DFT results

According to PBEsol ΔSCF on r2SCAN+rVV10 geometries, a C atom (in C3H9Si; bonded to 3 H and Si; one of 3 alike) of reacted SiMe3(OMe) (split into C3H9Si (on N) and CH3O (on Ta)) on distorted cubic TaN(100) without adsorbates (coverage 0.65 per nm²) (remark: not checked against measurements; the thin slab distorts; the surface is metastable, as it has a lower form; the slab is probably too thin, so it may be 0.4 eV off; other products may be lower) has a core-level C 1s binding-energy shift (relative to C bonded to 3 H and Si in gaseous SiMe3(OMe), after adding the adsorbate-free surface's work function) of -1.42 eV.